G0W0 from r²SCAN gives apatite-type Ba10(PO4)6S a calculated direct–fundamental quasiparticle gap difference (G₀W₀, electron–hole interaction neglected) of 0.00 eV.
G0W0 from r²SCAN predicts that Tl2Ge2S5 in C2/c has a calculated direct–fundamental quasiparticle gap difference (G₀W₀, electron–hole interaction neglected) of 0.03 eV.
G0W0 from r²SCAN gives scheelite-type YVO4 in I41/a a calculated direct–fundamental quasiparticle gap difference (G₀W₀, electron–hole interaction neglected) of 0.00 eV.
G0W0 from r²SCAN gives stishovite (SiO2) a calculated direct–fundamental quasiparticle gap difference (G₀W₀, electron–hole interaction neglected) of 0.00 eV.
G0W0 from r²SCAN predicts that B2O3-II has a calculated direct–fundamental quasiparticle gap difference (G₀W₀, electron–hole interaction neglected) of 0.26 eV.
G0W0 from r²SCAN predicts that Be2AlPN4 in Pnma, orthorhombic has a calculated direct–fundamental quasiparticle gap difference (G₀W₀, electron–hole interaction neglected) of 0.10 eV.
G0W0 from r²SCAN predicts that palmierite-type Ba3V2O8 has a calculated direct–fundamental quasiparticle gap difference (G₀W₀, electron–hole interaction neglected) of 0.19 eV.
G0W0 from r²SCAN predicts that SrHgNb2O7 in Imma, orthorhombic has a calculated direct–fundamental quasiparticle gap difference (G₀W₀, electron–hole interaction neglected) of 0.13 eV.
G0W0 from r²SCAN predicts that beta-BaB2O4 has a calculated direct–fundamental quasiparticle gap difference (G₀W₀, electron–hole interaction neglected) of 0.09 eV.
G0W0 from r²SCAN gives RbBeNbO4 in Pna21 a calculated direct–fundamental quasiparticle gap difference (G₀W₀, electron–hole interaction neglected) of 0.03 eV.
G0W0 from r²SCAN gives AlVO4 in I-4 a calculated direct–fundamental quasiparticle gap difference (G₀W₀, electron–hole interaction neglected) of 0.19 eV.
G0W0 from r²SCAN predicts that Si2O3F2 in P321 has a calculated direct–fundamental quasiparticle gap difference (G₀W₀, electron–hole interaction neglected) of 0.24 eV.
G0W0 from r²SCAN predicts that ilmenite-type CaSnO3 has a calculated direct–fundamental quasiparticle gap difference (G₀W₀, electron–hole interaction neglected) of 0.29 eV.
G0W0 from r²SCAN gives Cs2Mg3Te4 in Ibam, orthorhombic a calculated direct–fundamental quasiparticle gap difference (G₀W₀, electron–hole interaction neglected) of 0.00 eV.
G0W0 from r²SCAN predicts that MgAl(PO4)F2 in Pna21, orthorhombic has a calculated direct–fundamental quasiparticle gap difference (G₀W₀, electron–hole interaction neglected) of 0.00 eV.
G0W0 from r²SCAN predicts that LiSi3BO8 in P1, triclinic has a calculated direct–fundamental quasiparticle gap difference (G₀W₀, electron–hole interaction neglected) of 0.10 eV.